At the DD-RSH-CAM level, the point defect As_O in rock-salt magnesium oxide shows a distance between As and its nearest neighbor Mg in the 0 charge state of 2.34 Å, a Δr(As) from the lattice site, q = 0 of 0.00 Å, a distance between As and its nearest neighbor Mg in the -1 charge state of 2.30 Å and a Δr(As) from the lattice site, q = -1 of 0.00 Å.

According to hybrid DFT (HSE06), interstitial As in rutile MgF2 in P42/mnm has a distance between As and its nearest neighbor Mg in the -2 charge state of 2.45 Å and a distance between As and its nearest neighbor Mg in the -3 charge state of 2.39 Å.